Calculated properties

1. low-cristobalite SiO₂(101) (single-silanol coverage: 4.9 nm⁻²), band of the Hf-C stretch of CH3 bonded to Hf (mixed with the torsion of OH bonded to Si; one mode per cell) at the reacting site after the step O-H* + Hf(MeCp)2Me(OMe) → O-Hf(MeCp)2Me* + MeOH, 1.6 nm² cell: r2SCAN+rVV10 (remark: the product may have lower forms) average length of the bonds undergoing the stretching vibration 2.261 angstrom, Cartesian force constant of the bonded pair projected onto the bond axis 8.2 eV/Å², weight of the assigned motion in the band 61 %